First-principles data

Calculations on Bi3Mg2Sr4P (space group Cm) with DD-r2SCANH yield a calculated band gap of 1.17 eV.

With HSE, we obtain for Ti3ZrN4 (100) (space group I4/mmm) (6.5 Å film) a calculated band gap of 0.00 eV.

With LDA, we obtain for CdZn2HgSTe3 (space group Amm2) (remark: doubtful: the gap is so narrow that the bands may be crossed or inverted) a calculated band gap of 0.05 eV.

Calculations on the (311) surface of Sr2Rh (space group Fm-3m) (10.9 Å film) with HISS yield a calculated band gap of 0.00 eV.

With LDA, we obtain for CuY2Mg2 (space group Ibam) a calculated band gap of 0.00 eV.

Calculations on In3Mg2 (0001) (space group R-3m) (12.2 Å film) with HSE yield a calculated band gap of 0.00 eV.

Calculations on Co10FeMn3 (space group Pm) with GGA-PBEsol yield a calculated band gap of 0.00 eV.

With HSE, we obtain for Al2Au2Y (100) (space group I4/mmm) (6.1 Å film) a calculated band gap of 0.00 eV.

Calculations on Ru2WNbTa2 (space group Cmmm) with HISS yield a calculated band gap of 0.00 eV.

With r²SCAN, we obtain for NbTiHf2N4 (11-20) (space group R3m) (4.7 Å film) a calculated band gap of 0.00 eV.

With HSE06+D3(BJ), we obtain for a sheet of Sn2NbS4Se2 (space group C2/m) (2 layers) a calculated band gap of 0.00 eV.

With PBEsol+D3(BJ), we obtain for Cu3CdMgSi (space group P6_3mc) a calculated band gap of 0.00 eV.

Calculations on PdRuLaSi2 (100) (space group I-4m2) (10.3 Å film) with HSE yield a calculated band gap of 0.00 eV.

With HSE, we obtain for PtTeSeS3 (space group P-1) a calculated band gap of 0.62 eV.

Calculations on ZnCdO2 (100) (space group Pna2_1) (5.9 Å film) with HISS yield a calculated band gap of 2.88 eV.

As measured, bulk YB4 (tetragonal, P4/mbm) has a band gap of 0 eV (a metal, no gap). Calculations on YB4 (101) (space group P4/mbm) (3.5 Å film) with HSE yield a calculated band gap of 0.00 eV.